Computed values

Formula; Case; Method; Remark; E_vac − E_CBM(bulk) averaged over both faces [eV]
a free-standing (111) film of 5 cation layers cut from monoclinic (P21/c) HfO2; with 4 HF taken up on each face per 49 Å² cell; one-shot HSE06 on r2SCAN+rVV10 orbitals and geometries; "not checked against measurements; sensitive to the arrangement of H; the k-mesh can miss a band edge"; 2.82
free-standing (010) slab of monoclinic (P21/c) Hf₀.₅Zr₀.₅O₂ with 6 cation layers; Hf/Zr/Hf/Zr plane sequence, bare faces; HSE06 on r2SCAN+rVV10 geometries; "not checked against measurements; the k-mesh can miss a band edge"; 3.56
slab model of the tetragonal ZrO₂ (001) surface (P42/nmc, free-standing, 8 cation layers); H₂O adsorbed on both surfaces at 2 per 26 Å² each, indexed to lattice parameters 3.6, 3.6 and 5.2 Å; r2SCAN+rVV10; "not checked against measurements; it may have no barrier to the lower form; sensitive to the arrangement of H; only metastable; the k-mesh can miss a band edge"; 2.28